When the reaction Si4H10(g) → Si2H5* + Si2H5* (dissociative adsorption) at the two atoms of one dimer (bare Si and bare Si) on otherwise H-saturated Si(001)(2×1) (2.36 nm² surface cell) is calculated with transition-state theory on RPBE//r²SCAN+rVV10 (remark: r2SCAN+rVV10 missed its lab check on barriers; a lower path may exist), the log10 of the rate in s⁻¹ per unoccupied site for gas-phase reactant at 1 Torr crossing the barrier at 400 °C is -7.1, the log10 of the rate in s⁻¹ per unoccupied site for gas-phase reactant at 1 Torr crossing the barrier at 600 °C is -5.3, the log10 of the rate in s⁻¹ per unoccupied site for gas-phase reactant at 1 Torr crossing the barrier at 800 °C is -4.1 and the log10 of the rate in s⁻¹ per unoccupied site for gas-phase reactant at 1 Torr crossing the barrier at 1000 °C is -3.3.